| Formula | Symmetry | System | Functional | Remark | Result |
|---|---|---|---|---|---|
| rhombohedral O2RbY | R-3m | antisite Rb on the Y sublattice, in the growth that favours it most | r²SCAN with HSE06 band edges | further charges may be stable | formation energy in the -1 charge state with the Fermi level at the valence band maximum 4.05 eV; formation energy in the -2 charge state with the Fermi level at the valence band maximum 5.76 eV |
| inverse spinel magnesium orthostannate | Imma | Nd at the Mg position, site 4e at 0 0.25 0.64 | r²SCAN with HSE06 band edges | 4f levels left out | (+/0) thermodynamic transition level above the valence band edge 4.41 eV; donor ionization energy (+/0) 0.07 eV |
| Sr3YFeO6 | R-3c | (10-11) surface, ending in half a plane of Fe over O, from the bulk band edges | DFT-HSE06 | - | ionisation energy 5.42 eV |
| sapphire (alumina) | - | N–Ga complex (N(O)–Ga(Al)) | DFT-HSE06 | shallow levels aren't counted | most negative stable charge state -1 e |
| triclinic ClLuO4W(111) | P-1 | top layer LuO, then OCl, from the bulk band edges | DFT-HSE06 | - | ionisation energy 7.62 eV |
| orthorhombic rubidium hydroxide(110) | Cmc21 | top layer H, then O | DFT-r2SCAN | - | surface energy 0.27 J m⁻² |
| SnP2Se3S3 | R3 | - | DFT-HSE06 | - | calculated monolayer band gap 1.69 eV |
| tetragonal GeNi8(301) | I4/mmm | top layer GeNi8, then GeNi8 | DFT-r2SCAN | - | surface energy 1.92 J m⁻² |
| HgCd3Te4 | I-42m | Te vacancy | DD-RSH-CAM | further charges may be stable | (2+/0) thermodynamic transition level above the valence band edge 0.79 eV; (2+/0) thermodynamic transition level below the conduction band edge 0.68 eV |
| UO2(OH)2 | Cmce | (111) surface, ending in H over O | r²SCAN+rVV10 | - | calculated surface electronic gap 2.17 eV |
| β-silicon nitride | - | Si–Ge complex (Si(N)–Ge(Si)) | PBE0 | Ge_Si–Si_N can rearrange into a lower defect | (3+/2+) thermodynamic transition level above the valence band edge 1.47 eV |
| melilite-type Ba2Ge2O7Zn(100) | - | top layer O, then Ba | DFT-r2SCAN | - | surface relaxation Δz of the outer O atoms (relative to the slab center, outward positive) -0.14 Å |